First-principles data

1. (111) face of bare iridium, ordered monolayer of the carboxylic acid C9H18O2 (R-COOH → RCOO* + ½ H2, R = octyl), Γ = 3.93 molecules nm⁻², 1/cell: r²SCAN+rVV10 on rev-vdW-DF2 geometries (remark: not checked against measurements) work function of the uncoated surface 5.64 eV
2. the third transition state in the aqueous cleavage of the Si-N bond of SiF2-NH in the ring SiF2NH(SiH2NH)3 (a cluster model of silicon nitride) by HF, 3 further explicit waters, etchant at 1 mol/L, associative path; at this point: Si-O forms: B3LYP-D4/C-PCM Si-N distance (bond to the leaving group) 1.915 Å, magnitude of the imaginary frequency 76 cm-1, Si-O distance (forming bond) 2.493 Å, angle between the forming bond and the bond to the leaving group 75 degrees
3. gallium(III) arsenide, nearest-neighbor Ga_As–Li_i pair, defect charge 0, Cs symmetry, near-C3v geometry: r²SCAN bond length Li-Ga (the shortest at the defect, 64-site cell, one k-point) 2.484 Å, net spin moment 1 μB
4. a-InGaZnO (In:Ga:Zn = 2:3:1), Ga atom (bonded to 5 O; 3.47 Å from the defect) at interstitial H (charge +1; as a hydroxyl; nearest metals Ga at 2.6 Å, Ga at 2.6 Å, In at 2.7 Å, Zn at 2.8 Å and Ga at 2.8 Å): r²SCAN (remark: such values missed their lab check; a learned potential made the glass; includes a lasting rearrangement of the glass) quadrupole coupling C_Q of ⁷¹Ga -14.8 MHz, field-gradient asymmetry η 0.79
5. the aqueous cleavage of the Si-N bond of SiF3-N(CH3)SiH3 (a cluster model of SiCN) by acid hydrolysis with H3O⁺, 3 further explicit waters, etchant at 1 mol/L, associative path: ωB97M-V/SMD//B3LYP-D4 (remark: this method missed its lab check; no saddle was found, so a constrained structure stands in for it) Gibbs energy of the first transition state relative to the separated reactants (Si-O forms, 25 °C) 58.0 kJ/mol, Gibbs energy of the fourth transition state relative to the separated reactants (Si-N breaks, 25 °C) 24.6 kJ/mol
6. ferroelectric LN, Cr_Nb: HSE06 (remark: a charge may not be stable; this method missed its lab check on levels) classical barrier to nonradiative capture (electron capture at charge -1) 0.36 eV
7. α-aluminum oxide, nearest-neighbor N_O–V_O pair, spin magnetic moments of 0 and 1 μB in charge states +1 and 0, respectively: HSE06 + one-dimensional multiphonon theory (remark: from an extrapolated curve; other routes probably dominate; such values missed their lab check badly, and real capture can be far faster) direct multiphonon capture cross-section at 300 K (electron capture at charge +1) 4.7e-21 cm², direct multiphonon capture cross-section at 150 K (electron capture at charge +1) 2.1e-21 cm², direct multiphonon capture cross-section at 450 K (electron capture at charge +1) 2.5e-20 cm², direct multiphonon capture coefficient at 300 K (electron capture at charge +1) 8.9e-14 cm³/s, activation energy of the capture cross-section near 300 K (electron capture at charge +1) 0.08 eV
8. reaction H2O2 + GeF(OH)(SiH3)2 → H2O + GeF(OH)(SiH3)(OSiH3) in aqueous solution, in pure water, 1 M undissociated molecules, continuum solvation only: LC-ωPBE-D3(BJ)/SMD//B3LYP-D4 (remark: checked against only a few measurements) Gibbs energy of reaction at 25 °C -448.9 kJ/mol
9. cubic yttria, nearest-neighbor Si_Y–Zr_Y pair, charge +1, spin 1/2, on the Y site with 6 O at a mean 2.28 Å and the Y site with 6 O at a mean 2.28 Å, about C1 symmetry, nucleus: Y with 6 O at 2.21 to 2.66 Å, 3.98 Å from the atom with the most spin: PBEsol on HSE06 geometries (remark: this charge is never the stable one) net spin on the atom (in its Voronoi cell) 0.126 electrons
10. diamond(111), with one H on each top C atom, after adsorbing 13.7 H per nm², 0.88 nm² cell: HSE06//r²SCAN+rVV10 (remark: a rebuilt layer, which a real surface needn't reach; r2SCAN+rVV10 missed its lab check on level shifts) shift of the vacuum level from the unmodified surface (against the potential deep in the slab) -0.04 eV
11. amorphous SiO2 on amorphous InGaZnO4, W on Ga's site with added H (charge +3; spin moment 1 μB; 6.8 Å into the amorphous InGaZnO4 from the interface; nearest its centre are O at 1.1 Å, H at 1.5 Å and W at 1.5 Å) in a stack: PBEsol on HSE06 geometries (remark: atoms' shifts narrowly missed their lab check; one small model of the interface; includes a wider rearrangement of the stack; an unsure alignment) initial-state O 1s binding-energy shift caused by the defect (one atom 1.1 Å from the defect's centre) 1.70 eV, initial-state O 1s binding-energy shift caused by the defect (one atom 1.8 Å from the defect's centre) 1.64 eV, initial-state O 1s binding-energy shift caused by the defect (one atom 2.3 Å from the defect's centre, the lower in value of 2 sorts there) 1.02 eV, initial-state O 1s binding-energy shift caused by the defect (one atom 2.3 Å from the defect's centre, the higher in value of 2 sorts there) 1.72 eV, initial-state O 1s binding-energy shift caused by the defect (one atom 2.6 Å from the defect's centre) 0.60 eV, initial-state In 3d binding-energy shift caused by the defect (one atom 2.7 Å from the defect's centre) 0.81 eV
12. 4H-SiC (P63mc), P on C's site next to vanadium (V, which isn't a vacancy) on Si's site, in its lowest form at each charge: r²SCAN (remark: not checked against measurements) lowest principal value of the elastic dipole (positive if it expands the crystal) (charge +2, Fermi level at the valence band top) -0.2 eV, middle principal value of the elastic dipole (positive if it expands the crystal) (charge +2, Fermi level at the valence band top) 25.9 eV, highest principal value of the elastic dipole (positive if it expands the crystal) (charge +2, Fermi level at the valence band top) 25.9 eV
13. silicon carbodiimide nitride (Aea2), Cd_Si: DD-RSH-CAM distance from the Cd atom to its nearest neighbour, N (charge -1) 2.08 Å, displacement of the Cd atom from the lattice site (charge -1) 0.64 Å, distance from the Cd atom to its nearest neighbour, N (charge -2) 2.10 Å, displacement of the Cd atom from the lattice site (charge -2) 0.46 Å, distance from the Cd atom to its nearest neighbour, N (charge -4) 2.12 Å, displacement of the Cd atom from the lattice site (charge -4) 0.43 Å
14. ZrSi2 (Cmcm), Au migration by the vacancy mechanism, on Zr's site, paired with a vacancy of Zr, axes c < a < b: optB86b-vdW on r²SCAN geometries (remark: the same calculation in r2SCAN missed its lab check) activation energy of diffusion at a fixed vacancy concentration 3.42 eV
15. zinc-blende GaP (F-43m), N on P's site next to a vacancy of P, charge -1, C1 symmetry, local vibrational mode: the highest of 3: PBEsol at r²SCAN's lattice harmonic wavenumber (64-site cell, one k-point) 493 cm-1
16. IGZO (P2/m), nearest-neighbor N_O–V_Zn pair, cation-ordered cell, O site with 2 Ga + 2 Zn neighbours and average bond length 1.99 Å, M = 2 μB at charge +1, M = 1 μB at charge 0: HISS (remark: one charge is never the lowest (negative U); such values missed their lab check) emission width at 0 K (hole capture at charge 0) 0.57 eV
17. CH2C(CH2)N on Ni/Si-terminated NiSi(111) with 2.6 preadsorbed Ni atoms/nm², simulation cell of 1.16 nm² in the surface plane: RPBE//rev-vdW-DF2 (remark: the same calculation in rev-vdW-DF2 missed its lab check on clean surfaces) formation energy (against CH4(g), NH3(g) and H2(g)) 4.27 eV
18. H transfer to the surface (SiH2Cl2* → SiHCl2* + H*) on the Si-terminated NbSi2(10-12) slab with a preadsorbed F layer of 16.3 atoms nm⁻², simulation cell of 1.53 nm² in the surface plane: harmonic transition-state theory on optB88-vdW//rev-vdW-DF2 (remark: the same calculation in rev-vdW-DF2 missed its lab check on clean surfaces' barriers; the surface itself rearranges; the layer rearranges into a lower form than its reference; it may split as it lands; the layer has a lower arrangement that the search missed; counts from the reactant's rearranged layer; may include a further rebuilding of the surface; no saddle, and the path may rise further) log10 of the forward rate constant in s⁻¹ (200 °C) -1.2, log10 of the forward rate constant in s⁻¹ (300 °C) 1.3, log10 of the forward rate constant in s⁻¹ (400 °C) 3.0
19. single Pd adatom at a type-A step edge (square microfacet) of Au(111): transition-state theory on PBEsol with r²SCAN+rVV10's prefactor (remark: the same calculation in r2SCAN+rVV10 missed its lab check on barriers) rate per path of hopping along the step's foot (25 °C) 40 s⁻¹, rate per path of hopping along the step's foot (100 °C) 6400 s⁻¹, rate per path of hopping along the step's foot (250 °C) 2.1e+06 s⁻¹, rate per path of hopping along the step's foot (400 °C) 5.2e+07 s⁻¹
20. cluster of 4 Ta atoms on the bare GaN(10-10) surface, putative global minimum, unreacted with the surface: PBEsol (remark: the same calculation in r2SCAN+rVV10 missed its lab check; the intact adatom is only metastable; rests on an intact structure that is metastable against reacting with the surface; the flat form isn't level) binding energy per atom against isolated adatoms (positive if bound) 0.46 eV, energy to detach one atom as an isolated adatom 1.34 eV
21. amorphous In2O3, O atom (bonded to 4 In at 2.18 to 2.28 Å), defect-free, quenched sample 7: LAK on r²SCAN geometries (remark: such values missed their lab check; a learned potential made the glass) quadrupole coupling C_Q of ¹⁷O 2.03 MHz
22. a-InGaZnO (In:Ga:Zn = 2:1:2), O atom (bonded to 3 In; 2.59 Å from the defect) at an O vacancy holding two H (charge 0; as two H on metals; the missing O was bonded to 3 In and 1 Zn; nearest metals In at 2.0 Å, Zn at 2.1 Å, In at 2.2 Å, In at 2.3 Å and Zn at 3.6 Å): r²SCAN (remark: such values missed their lab check; a learned potential made the glass) quadrupole coupling C_Q of ¹⁷O 4.18 MHz, field-gradient asymmetry η 0.15
23. A-lanthana, Zn_La, charge 0, spin 1/2, about Cs symmetry, nucleus: Zn with 4 O at 2.00 to 2.11 Å, part of the defect, 3.33 Å from the atom with the most spin: HSE06 (remark: a lower, rearranged state exists; the isotropic part lacks core polarization) principal ⁶⁷Zn hyperfine value (smallest in size) -2.16 MHz, principal ⁶⁷Zn hyperfine value (middle in size) -2.36 MHz, principal ⁶⁷Zn hyperfine value (largest in size) -2.43 MHz
24. (2×1)-reconstructed silicon (100) surface with one hydrogen atom bonded to each dimer atom, one impact of a neutral 25 eV Ne atom, along the normal, straight-in line passing 1.92 Å from Si (z = −1.2 Å) and 0.14 Å from Si (z = −2.5 Å), z from the top, slab at 0 K, when the projectile feels its largest force: RPBE on r²SCAN geometries (remark: not checked against measurements; one trajectory, not a mean) potential energy (relative to the slab at rest and the projectile far away) 16.70 eV